MgZnO$_{2}$ (Pmc2₁) with 6.25% Ga substitution for Zn (1.3×10²¹ cm⁻³), ordered alloy, periodic array of neutral dopants, at the undoped r2SCAN lattice, no spin-orbit coupling
functional: HSE06 on r2SCAN geometries
remark: this method missed its lab check
calculated band gap change of the undoped host at the same electron concentration in a jellium background: -0.164 eV
increase in the absorption threshold energy on adding the same number of electrons to the undoped host in jellium: 0.994 eV
electron effective mass from the plasma frequency (undoped host in jellium, same n): 0.473 mₑ
bare free-carrier plasmon energy of the impurity-free host with the same number of added electrons in jellium: 1.96 eV